Simulation summary

r2SCAN meta-GGA predicts that VNiRhGa [F-43m] has a μ_V of 1.39 Bohr magnetons, a μ_Ni of 0.71 Bohr magnetons and a μ_Rh of 0.13 Bohr magnetons.